Simulation summary

Calculations on a neutral Hf vacancy (4-fold site) in Hf3Ge2 (P4/mbm) (30-atom cell, Ge-rich) with MACE-MPA-0 (machine-learned potential) yield a formation energy of 1.43 eV. Experiment gives NiSi (Pnma) a work function of 4.84 eV (approximate value). Calculations on the (100) facet of MnP-type nickel monosilicide (slab thickness = 7.6 Å) with DFT (PBE) yield an electron work function of 4.65 eV.